First-principles data

When InSeF (space group C2/m) is calculated with HSE06+D3, the theoretical VBM–CBM gap is 2.19 eV. We ran HISS on a (110) film of PtZnIn (approximately 11 Å thick, with Sn on the outermost In sites) and found that its theoretical VBM–CBM gap is 0.00 eV. We ran HSE06 on Pb$_2$FeTaO$_6$ (space group I4/m) (remark: not the ground state) and found that its theoretical VBM–CBM gap is 2.60 eV. When Sr2NiPt3SiGe3 (space group P-4m2) is calculated with HSE06, the theoretical VBM–CBM gap is 0.00 eV. When Nb$_3$VO$_{10}$ (space group P1) is calculated with AM05, the theoretical VBM–CBM gap is 2.02 eV. We ran HSE06 on the (100) surface of Nb5V (space group C2/m) (4.8 Å film) and found that its theoretical VBM–CBM gap is 0.00 eV. When the (001) CoNi$_2$Se$_4$ surface (space group C2/m) (5.3 Å thin film) is calculated with HSEsol, the theoretical VBM–CBM gap is 0.00 eV. We ran PBEsol+D3(BJ) on SiO2 (space group Fd-3m) and found that its theoretical VBM–CBM gap is 6.61 eV. In the lab, SiO2 (amorphous) shows a band gap of 8.9 eV (approximate). When TiAg4 (space group I4/m) is calculated with HSEsol, the theoretical VBM–CBM gap is 0.00 eV. We ran r2SCAN+D3(BJ) on ZrCl$_2$ (space group Fmm2) and found that its theoretical VBM–CBM gap is 1.00 eV. When the (010) TlCdBr$_3$ surface (space group Pnma) (6.1 Å thin film) is calculated with HISS, the theoretical VBM–CBM gap is 4.76 eV. We ran r2SCAN+SOC on the (11-20) surface of SrMgAu2Ge2 (space group P-3m1) (8.9 Å film) and found that its theoretical VBM–CBM gap is 0.00 eV. We ran HSE06 on the (100) MoNi$_5$ surface (space group Cmmm) (5.3 Å thin film) and found that its theoretical VBM–CBM gap is 0.00 eV. We ran LDA on a sheet of ScTaO$_4$ (space group P2/m) (3 monolayers) and found that its theoretical VBM–CBM gap is 3.51 eV. We ran r2SCAN on SrYO4 (space group C2/m) and found that its theoretical VBM–CBM gap is 0.00 eV. We ran HSEsol on Hf$_3$TiPd$_2$ (space group P4mm) and found that its theoretical VBM–CBM gap is 0.00 eV. We ran HSE06 on a (001) film of Hf$_2$PtAu (slab thickness of about 13 Å, indexed in the ordered cell, Hf atoms nearest the surface replaced with Sc) and found that its theoretical VBM–CBM gap is 0.00 eV. We ran PBEsol+DMFT on the (010) BaPd$_2$SnSb surface (space group P2$_1$/m) (4.7 Å thin film) and found that its theoretical VBM–CBM gap is 0.00 eV. When Sc$_4$IrCu$_2$Al (space group R-3m) is calculated with HSE06, the theoretical VBM–CBM gap is 0.00 eV. When the (100) surface of Zr3Cr2N5 (space group C2/m) (4.4 Å film) is calculated with HSE12s, the theoretical VBM–CBM gap is 0.00 eV. We ran optPBE-vdW on the (10-10) Au$_2$Cu$_3$In surface (space group P-62m) (17.0 Å thin film) and found that its theoretical VBM–CBM gap is 0.00 eV. When YLu$_3$W$_4$N$_{12}$ (space group C2) is calculated with optPBE-vdW, the theoretical VBM–CBM gap is 2.21 eV. We ran r2SCAN+SOC on the (10-10) Ba$_2$PdSn$_6$ surface (space group P-3m1) (17.8 Å thin film) and found that its theoretical VBM–CBM gap is 0.00 eV. When the (110) surface of MgZr5Zn4 (space group P4/mmm) (9.4 Å film) is calculated with r2SCAN, the theoretical VBM–CBM gap is 0.00 eV. When Sr$_3$Zn$_3$SiGe$_2$ (space group R32) is calculated with r2SCAN+D3(BJ), the theoretical VBM–CBM gap is 0.00 eV. When a (001) film of Ti2NbGe6 (about 14 Å thick ({0001} on the underlying hexagonal axes), with Zr for the outermost Ti) is calculated with HSE06, the theoretical VBM–CBM gap is 0.00 eV. When the (0001) surface of Rh3Pt (space group P63/mmc) (6.6 Å film) is calculated with LDA, the theoretical VBM–CBM gap is 0.00 eV. When AlGaO$_2$ (space group Imm2) is calculated with r2SCAN0, the theoretical VBM–CBM gap is 4.84 eV. We ran HSE06 on Ti4Pd (space group I4/mmm) and found that its theoretical VBM–CBM gap is 0.00 eV. We ran PBEsol on Ir$_3$Rh (space group Pm-3m) and found that its theoretical VBM–CBM gap is 0.00 eV. When Ni$_4$In$_6$BiSb (space group Amm2) is calculated with r2SCAN+rVV10, the theoretical VBM–CBM gap is 0.00 eV. We ran BEEF-vdW on the (110) CrGeO$_4$ surface (space group I4$_1$md) (6.6 Å thin film) and found that its theoretical VBM–CBM gap is 0.00 eV.